When EuSi2 on AlSb(110) is calculated with r2SCAN with HSE06 band edges (remark: this method failed a lab check: a barrier's change between two contacts on one III–V crystal; this method failed a lab check: a barrier's change between two nitrides or other such compounds on Si or Ge), the Ec − EF at the interface is 0.99 eV and the EF − Ev at the interface is 0.58 eV.